Computed values

We ran r2SCAN+rVV10+SOC on interstitial Ti inside the layer in free-standing monolayer InSe (remark: such values missed their lab check) and found that its transition level above valence band (+2/+1) is 0.02 eV, its transition level below conduction band (+2/+1) is 2.03 eV and its transition level relative to the vacuum level (+2/+1) is -6.22 eV.
We ran HSE06 hybrid DFT on C on Ga's site in zinc-blende GaP (space group F-43m) (remark: a charge may not be stable; this method missed its lab check) and found that its transition level above valence band (+1/0) is 1.18 eV, its transition level below conduction band (+1/0) is 1.08 eV, its transition level above valence band (0/-1) is 1.41 eV and its transition level below conduction band (0/-1) is 0.85 eV. Experimentally, GaP (F-43m) has a defect level above the valence band of 0.054 eV (for C, acceptor).
When an interstitial Co atom in anosovite-type tritantalum pentanitride is calculated with r2SCAN with HSE06 band edges (remark: a lower state may be missing; less sure for a partly filled d or f shell; a charge may not be stable), the transition level above valence band (+4/+3) is 0.18 eV, the transition level below conduction band (+4/+3) is 2.09 eV, the transition level above valence band (+3/+2) is 0.42 eV and the transition level below conduction band (+3/+2) is 1.85 eV.
We ran DD-r2SCAN on Os on Zr's site in monoclinic ZrO2 (space group P21/c) (in its lowest form at each charge) (remark: not checked against measurements) and found that its transition level above valence band (0/-1) is 3.95 eV, its pressure coefficient of the transition level's height above the valence band (0/-1) is 14 meV/GPa and its pressure coefficient of the transition level's depth below the conduction band (0/-1) is -12 meV/GPa.
We ran G0W0 from r2SCAN + r2SCAN+rVV10 relaxation energies on an In-for-B substitution in hexagonal boron nitride (remark: a charge may not be stable; the host's gap may be too narrow; not converged with the cell's size; not checked against measurements) and found that its transition level above valence band (0/-1) is 4.40 eV and its transition level above valence band (-1/-2) is 4.36 eV.
When interstitial Au in cubic Y2O3 (space group Ia-3) is calculated with G0W0 from r2SCAN + r2SCAN relaxation energies (remark: a lower state may be missing; spin-orbit coupling matters here, and is left out; less sure for a partly filled d or f shell; the carriers may be the host's own; the host's gap may be too narrow; the guest may have taken a host atom's site; not converged with the cell's size; not checked against measurements), the transition level above valence band (+1/-1) is 3.74 eV.
When a Hf-for-Ge substitution in quartz-type germanium(IV) oxide (lowest formation energy configuration for each q) is calculated with HSE06 hybrid DFT (remark: not checked against measurements), the transition level above valence band (+1/0) is 0.17 eV, the pressure coefficient of the transition level's height above the valence band (+1/0) is 31 meV/GPa and the pressure coefficient of the transition level's depth below the conduction band (+1/0) is 25 meV/GPa.
When interstitial Ag in MgO (space group Fm-3m) is calculated with DD-RSH-CAM (remark: a lower state may be missing; less sure for a partly filled d or f shell; the carriers may be the host's own; a charge may not be stable; the host's gap may be too wide; this method missed its lab check), the transition level above valence band (+3/+2) is 1.36 eV and the transition level below conduction band (+3/+2) is 7.17 eV.
When a Si-for-N substitution in wurtzite gallium mononitride (space group P6$_3$mc) is calculated with G0W0 from r2SCAN + r2SCAN relaxation energies (remark: the host's gap may be too narrow; not converged with the cell's size; not checked against measurements), the transition level above valence band (0/-1) is 1.87 eV. Experimentally, GaN (P63mc) has a defect level above the valence band of 224 meV (for Si, acceptor on N site, low concentration).
When a Ru-for-Al substitution in alpha-aluminum(III) oxide (space group R-3c) (N↑ − N↓ equivalent to 1 μB at q = -4 and 0 μB at q = -5) is calculated with HISS (remark: one charge is never the lowest (negative U); an unsure charge correction; this method missed its lab check), the transition level above valence band (-4/-5) is 8.36 eV and the transition level below conduction band (-4/-5) is 1.09 eV.
When interstitial sulfur within the layer of free-standing single-layer 1T-PtS$_2$ is calculated with r2SCAN+rVV10 (remark: the same atoms are lower as another defect; such values missed their lab check), the transition level above valence band (+2/+1) is -0.58 eV, the transition level below conduction band (+2/+1) is 2.64 eV, the transition level relative to the vacuum level (+2/+1) is -7.26 eV, the transition level above valence band (+1/0) is 0.49 eV, the transition level below conduction band (+1/0) is 1.57 eV and the transition level relative to the vacuum level (+1/0) is -6.19 eV.
When Y on a lattice site in diamond (carbon) (lowest formation energy configuration for each q) is calculated with r2SCAN meta-GGA (remark: the spin is unsure), the transition level above valence band (+1/0) is 0.70 eV, the pressure coefficient of the transition level's height above the valence band (+1/0) is 1 meV/GPa and the pressure coefficient of the transition level's depth below the conduction band (+1/0) is 4 meV/GPa.
We ran HSE06 (relaxed in HSE06) on interstitial O in amorphous Ga-Zn oxide (Ga:Zn = 5:1) (at a site where it rests at charge 0 as a peroxide ion, with O bonded to Ga at 1.84 Å, and O bonded to Ga at 1.87 Å, Ga at 1.93 Å) (remark: a learned potential made the glass; not checked against measurements, and a related check on crystals missed; one site in one model) and found that its transition level above valence band (0/-2) is 1.75 eV.
We ran DD-RSH-CAM on a Fe-for-W substitution in tungstenite (tungsten(IV) sulfide) (space group P6$_3$/mmc) (remark: less sure for a partly filled d or f shell; a charge may not be stable; this method missed its lab check) and found that its transition level above valence band (-2/-4) is 1.48 eV and its transition level below conduction band (-2/-4) is 0.14 eV.
When Sn on W's site in free-standing monolayer 2H-WSe2 is calculated with rev-vdW-DF2 (remark: such values missed their lab check), the transition level above valence band (-1/-2) is 1.64 eV, the transition level below conduction band (-1/-2) is -0.05 eV and the transition level relative to the vacuum level (-1/-2) is -3.67 eV.
We ran HISS on a Nb-for-Si substitution in 4H-carborundum (space group P6$_3$mc) (at a cubic (k) Si lattice site, total spin moment 1 μB in the 0 charge state and 2 μB in the -1 charge state) (remark: this method missed its lab check) and found that its transition level above valence band (0/-1) is 3.13 eV and its transition level below conduction band (0/-1) is 0.55 eV.
When Ru on Hf's site in monoclinic HfO2 (space group P21/c) (net spin 1 μB at charge -1 and 0 μB at charge -2) is calculated with DD-r2SCAN, the transition level above valence band (-1/-2) is 4.61 eV and the transition level below conduction band (-1/-2) is 1.97 eV.
When interstitial tin within the layer of free-standing single-layer 1T-SnS$_2$ is calculated with rev-vdW-DF2 (remark: a carrier spreads over the cell; the same atoms are lower as another defect; such values missed their lab check), the transition level above valence band (+2/+1) is 0.42 eV, the transition level below conduction band (+2/+1) is 1.06 eV, the transition level relative to the vacuum level (+2/+1) is -6.52 eV, the transition level above valence band (+1/0) is 0.99 eV, the transition level below conduction band (+1/0) is 0.49 eV and the transition level relative to the vacuum level (+1/0) is -5.95 eV.
We ran HSE06 hybrid DFT on a Ti-for-Hf substitution in ordered Hf$_{0.5}$Zr$_{0.5}$O$_2$ (space group P-1) (alloy with ordered site occupancies) (remark: less sure for a partly filled d or f shell; a charge may not be stable; the host's gap may be too narrow; this method missed its lab check) and found that its transition level above valence band (-1/-2) is 5.19 eV and its transition level below conduction band (-1/-2) is 0.26 eV.
We ran DD-RSH-CAM on an interstitial Cr atom in ceria (ceric oxide) (remark: a lower state may be missing; less sure for a partly filled d or f shell; r2SCAN misplaces the host's 4f levels; this method missed its lab check) and found that its transition level above valence band (+4/+3) is 1.30 eV, its transition level below conduction band (+4/+3) is 3.83 eV, its transition level above valence band (+3/+2) is 4.17 eV and its transition level below conduction band (+3/+2) is 0.96 eV.
When an extra Mo atom in amorphous SiO2 with one OH group to six Si (mean over cells' lowest sites) is calculated with r2SCAN meta-GGA (remark: not checked against measurements; the glass is a bond-switching model), the transition level above valence band (+3/+2) is 0.42 eV, the transition level above valence band (+2/+1) is 1.66 eV and the transition level above valence band (+1/0) is 3.16 eV.
When an interstitial Si atom in B3 aluminium antimonide is calculated with HSE06 hybrid DFT (remark: a lower state may be missing; spin-orbit coupling matters here, and is left out; a charge may not be stable; this method missed its lab check), the transition level above valence band (+2/+1) is 0.76 eV, the transition level below conduction band (+2/+1) is 1.00 eV, the transition level above valence band (+1/0) is 0.95 eV and the transition level below conduction band (+1/0) is 0.80 eV.
We ran r2SCAN meta-GGA on a S-for-O substitution in indium gallium zinc oxide (space group P2/m) (cation-ordered model, O sublattice site surrounded by 1 Ga + 3 In at 2.15 Å on average, spin moment 0 μB at charge +6 and 1 μB at charge +5, higher-energy local minimum at charge +6) (remark: it has rearranged away from the named sites; the same atoms are lower as another defect; one charge is never the lowest (negative U); an unsure charge correction; this method missed its lab check) and found that its transition level above valence band (+6/+5) is 0.18 eV and its transition level below conduction band (+6/+5) is 1.61 eV.
When interstitial Pt in alpha-quartz SiO2 (space group P3221) (net spin 1 μB at charge -1 and 0 μB at charge -2, in a metastable form at charge -1) is calculated with DD-r2SCAN (remark: one charge is never the lowest (negative U)), the transition level above valence band (-1/-2) is 6.23 eV and the transition level below conduction band (-1/-2) is 4.35 eV.
We ran rev-vdW-DF2 on the adsorbed S atom on suspended monolayer SnS with the puckered, black-phosphorus-like structure (remark: such values missed their lab check) and found that its transition level above valence band (0/-2) is 1.17 eV, its transition level below conduction band (0/-2) is 0.33 eV and its transition level relative to the vacuum level (0/-2) is -3.62 eV.
When In adatom on free-standing monolayer 2H-MoTe$_2$ is calculated with rev-vdW-DF2 (remark: such values missed their lab check), the transition level above valence band (+1/0) is 0.79 eV, the transition level below conduction band (+1/0) is 0.32 eV, the transition level relative to the vacuum level (+1/0) is -4.29 eV, the transition level above valence band (0/-1) is 1.40 eV, the transition level below conduction band (0/-1) is -0.29 eV and the transition level relative to the vacuum level (0/-1) is -3.68 eV.
We ran r2SCAN meta-GGA on the C–vacancy pair in diamond-cubic germanium (N↑ − N↓ equivalent to 2 μB at q = -2 and 1 μB at q = -3) (remark: the spin is unsure; depends on the cell's size; one charge would lose its carrier to a band; this method missed its lab check) and found that its transition level above valence band (-2/-3) is 0.50 eV and its transition level below conduction band (-2/-3) is -0.06 eV.
When a C-for-Al substitution in magnesium aluminium oxide spinel (space group Fd-3m) is calculated with G0W0 from r2SCAN + r2SCAN relaxation energies (remark: the host's gap may be too narrow; not converged with the cell's size; not checked against measurements), the transition level above valence band (+1/0) is 4.95 eV and the transition level above valence band (0/-1) is 5.48 eV.
When C on In's site in zinc-blende InP (space group F-43m) is calculated with DD-RSH-CAM (remark: this method missed its lab check), the transition level above valence band (+1/0) is 1.07 eV and the transition level below conduction band (+1/0) is 0.38 eV.
When P on Ga's site in zinc-blende GaSb (space group F-43m) is calculated with HSE06 hybrid DFT (remark: an unsure finite-size correction; a charge may not be stable; spin-orbit coupling matters here, and is left out), the transition level above valence band (+2/+1) is 0.20 eV and the transition level below conduction band (+2/+1) is 0.68 eV.
When a Cl-for-N substitution in disilicon dinitride oxide (space group Cmc2$_1$) is calculated with DD-RSH-CAM (remark: a charge may not be stable; the host's gap may be too wide), the transition level above valence band (0/-1) is 5.38 eV, the transition level below conduction band (0/-1) is 2.73 eV, the transition level above valence band (-1/-2) is 5.61 eV and the transition level below conduction band (-1/-2) is 2.50 eV.
When gallium interstitial in amorphous Al$_2$O$_3$ (cell average, taking the minimum-energy configuration from each cell) is calculated with r2SCAN meta-GGA (remark: not checked against measurements; a learned potential made the glass), the transition level above valence band (+3/+1) is 1.80 eV.